DFT results

Crystal & Symmetry & Method & Result \\
\hline
InAl2F9 & P321 & r2SCAN & volume 12.2 Å³/atom \\
MoGe & P213 & r2SCAN & shear modulus 116 GPa; Young's modulus 291 GPa \\